Calculated properties

r2SCAN run on tetragonal SnV₂BaO₆ (P4/mmm, #123) finished: volume = 12 Å³/atom
mTASK run on AlB4N5 (Imm2) finished: onset of strong absorption (10 per μm) = 8.689 eV, reflectance at 589 nm = 11.27 %, refractive index at 589 nm = 2.011, extinction coefficient at 589 nm = 0.000, refractive index at 193 nm = 2.230, extinction coefficient at 193 nm = 0.011
TM run on Ti2FeIr2PdTl2 (P-4m2), on the lattice of Ti2FeIr2PdAl2 finished: density of states within about 0.2 eV of the Fermi level = 0.492 states/eV per atom, spin polarisation near the Fermi level = 34.45 %, largest spin moment on one atom = 1.025 μB
vdW-DF2 run on monoclinic Zn₂SrK₂S₄ (C2/m, #12) finished: electron effective mass = 0.26 m_e
LDA run on tetragonal AlMo₄ (I4/m, #87) finished: calculated band gap = 0.0 eV
LDA run on ScGa2 (P6/mmm) finished: formation energy = -0.6 eV/atom
PBEsol run on hexagonal Al₃AuIn₃Ge₂ (P6̄2m, #189), +1.2% (101̄0) biaxial strain (remark: doubtful) finished: energy relative to the unstrained cell = 2.084 meV/atom
MACE-MPA-0 (machine-learned potential) run on orthorhombic V₂HfN (Cmc2₁, #36) finished: bulk modulus = 180 GPa
PET-MAD-S 1.6 (machine-learned potential) run on tetragonal In₆ZnBa (P4/mmm, #123) finished: elastic constant C44 = 25.49 GPa, Poisson's ratio (Hill average) = 0.293, longitudinal speed of sound in a polycrystal = 3.244 km/s, transverse speed of sound in a polycrystal = 1.757 km/s, elastic Debye temperature = 193.3 K
r2SCAN+D3(BJ) run on triclinic C₄H₅BrClN₃ (P1̄, #2) finished: lattice constant a = 5.834 Å, lattice constant b = 7.179 Å, lattice constant c = 8.347 Å, density = 2.114 g/cm³, mean distance to the nearest neighbour = 1.239 Å, shortest distance from Br to its first shell of neighbours = 1.881 Å
rVV10 run on rhombohedral potassium hexaiodotellurate(IV) (K₂TeI₆) (R3̄, #148) finished: shear modulus (Hill average) = 3.83 GPa, Young's modulus (Hill average) = 10.62 GPa, elastic constant C11 = 21.38 GPa, elastic constant C12 = 12.77 GPa, elastic constant C13 = 12.93 GPa
optB88-vdW run on tetragonal AuPtTaMg (P4mm, #99) finished: density of states within about 0.2 eV of the Fermi level = 0.548 states/eV per atom, mean Fermi velocity = 5.475 10⁵ m/s